Simulation summary

Calculations on a Si dangling bond (backed by three O) with P in place of the Si near the interface of SiO2 on Si0.5Ge0.5(001) strained to Si (at a depth of 3.2 Å in amorphous SiO2 from interface 2) with HSE06 (remark: one site in one model; shallow levels aren't counted) yield a stable charge across the gap of Si0.5Ge0.5 of 0.00 e.